crystal  space group  functional  calculated band gap [eV]
sodium calcium scandium arsenide Na11Ca2Sc2As3  P-3m1, no. 164  DFT-r2SCAN  0.0
calcium magnesium tantalum nitride Ca3MgTa2N6  C2/m, no. 12  DFT-HSE06  1.8